* hydroxylated m-ZrO2(-111) with 4.5 bridging OH per nm², reaction O-Zr(NMe2)3* → O-ZrH(NMe2)2* + MeN=CH2 (β-hydride elimination; following O-H* + Zr(NMe2)4 → O-Zr(NMe2)3* + HNMe2; the grafted Zr is bonded to two O of the surface), in-plane supercell area of 1.33 nm²: r²SCAN+rVV10 length of the new Zr-H bond in the product 1.95 Å